Formula	Symmetry	Functional	Result
CuHg₂AlS₄	I-42m, tetragonal	SOGGA11-X	computed smallest direct gap 3.409 eV
Nb₃Si₅As	C2, monoclinic	rev-vdW-DF2	computed band gap 0.00 eV